DFT results

AgCd2AlTe4 [I-42m, #121], Bi_Te, sublattice concentration 1/16 by PET-OMat-S (machine-learned potential) → substitution energy 1.59 eV
Nb3Te4 [P6_3/m, #176], I_Te (6-fold site), sublattice concentration 1/16 by BEEF-vdW (remark: doubtful: it includes the strain energy of another functional's geometry) → substitution energy 0.58 eV
BaAg2SnS3Se [P1, #1], Mn_Ag (site 2 of 2), sublattice concentration 1/8 by PET-OMat-S (machine-learned potential) → substitution energy 0.05 eV
MgHf2Zr [P4mm, #99], Ca_Mg, sublattice concentration 1/9 by DFT-r2SCAN → substitution energy 0.94 eV
Zr4SiC2 [Cmcm, #63], P_C, sublattice concentration 1/8 by r²SCAN+SOC (remark: doubtful: it includes the strain energy of another functional's geometry) → substitution energy -0.59 eV
Hf3Ge3N8 [C2], Ga substituting for Ge (site 1 of 2), 1 in 6 by DFT-r2SCAN → substitution energy 0.41 eV
CoTl2GeO6 [R3], Pb substituting for Tl (site 2 of 2), 1 in 8 by DFT-r2SCAN (remark: doubtful: two programs disagree under PBEsol) → substitution energy -0.44 eV
Mg2Mo3O8 [P63mc], La substituting for Mo, 1 in 6 by DFT-HSE06 (remark: doubtful: it includes the strain energy of another functional's geometry) → substitution energy 0.22 eV
SnGeTe3, In substituting for Ge in a sheet, 1 in 6 by SevenNet-l3i5 (machine-learned potential) → substitution energy -0.08 eV
TaNb2WS8 [R3m], Se substituting for S (site 5 of 8), 1 in 24 by DFT-r2SCAN (remark: doubtful: it includes the strain energy of another functional's geometry) → substitution energy 0.47 eV
InGa3Te3Se [P3m1, #156], S_Se, sublattice concentration 1/4 by HSE06+D3(BJ) (remark: doubtful: it includes the strain energy of another functional's geometry) → substitution energy -0.15 eV
AgCdAlTe3 [Cm, #8], Sn_Al, sublattice concentration 1/6 by rMS-RPBEl (remark: doubtful: it includes the strain energy of another functional's geometry) → substitution energy 1.18 eV
Hf3GeO8 [I-42m, #121], Sc_Hf (8-fold site), sublattice concentration 1/12 by DFT-HSE06 (remark: doubtful: it includes the strain energy of another functional's geometry) → substitution energy 3.67 eV
La2NiCuGe4 [C2, #5], Si_Ge (site 2 of 4), sublattice concentration 1/16 by DFT-PBEsol → substitution energy 0.03 eV
In4AlP3Sb2 [I-4m2, #119], Ti_In (next to 4 P), sublattice concentration 1/12 by DFT-HSE06 → substitution energy -0.40 eV
Ca3Cu4Ga4 [I-43m], Zn substituting for Cu, 1 in 16 by DFT-HSE06 → substitution energy 0.03 eV